r²SCAN gives Ba₃Ga₂O₅Cl₂ (I2₁3, #199) a density of 4.77 g/cm³, an energy above competing phases of -14 meV/atom and a cohesive energy of 5.07 eV/atom.
r2SCAN+rVV10, from the Fermi surface gives Ca₂Tl₉N (P3̄m1, #164) a mean plasma frequency of 4.31 eV.
r2SCAN+rVV10 gives TlF (P42/m) a formation energy of -1.86 eV per atom. As measured, TlF (rhomb, Pbcm) has a formation enthalpy of -325.5 kJ/mol (298 K).
r²SCAN gives KCu₂AsS₄ (I4̄2m, #121) a volume of 20.9 Å³ per atom.
r²SCAN predicts that Li₂BeZnAs₂ (P4̄m2, #115) (remark: without LO-TO splitting) has a highest zone-center phonon of 425 cm⁻¹.
r²SCAN predicts that NaAcCu₂Sb₂ (P3̄m1, #164) has a density of 6.84 g/cm³, a cohesive energy of 3.55 eV/atom and a states at Fermi level of 0.11 per eV per atom.
r²SCAN gives ordered Sr₀.₅Ca₀.₅TeO₃ (P1, #1) an electronic permittivity by r2SCAN of 3.58.
r2SCAN+rVV10 predicts that palladium phosphide sulfide (PdPS) (Pbcn, #60) has a lowest optical vibration of 18 cm⁻¹ and a highest vibration at Γ, with the longitudinal shift of 491 cm⁻¹.
r2SCAN+rVV10 with independent particles and HSE06's gap gives tetragonal CsAuBr3 perovskite (I4/mmm) an electronic permittivity by independent particles of 11.11 and a spread of the onset of absorption between polarisations of 0.81 eV.
PBEsol predicts that TbInTa₂O₈ (P2, #3) has a volume of 12.4 Å³ per atom.
r2SCAN+rVV10 gives RaCaBi (I4/mmm) a magnetic moment of 0.00 μB per atom.
r²SCAN predicts that CaYSi₄ (P3̄m1, #164) has a density of 3.31 g/cm³, an energy above competing phases of 91 meV/atom, a cohesive energy of 4.59 eV/atom and a states at Fermi level of 0.36 per eV per atom.